CdSn2O3 (space group P4mm, No. 99) was studied in DFT-LDA (remark: doubtful: it includes the strain energy of another functional's geometry), where its formation energy equals -1.3 eV atom⁻¹. Within DD-r2SCANH, NaLiRaSnSe4 (space group I-4) is found to have an E_onset (α = 10 μm⁻¹) of 4.016 eV, a R at 589 nm of 15.01 %, a n(589 nm) of 2.265, an absorption index k at 589 nm of 0.000, a n(193 nm) of 2.653 and an absorption index k at 193 nm of 1.692.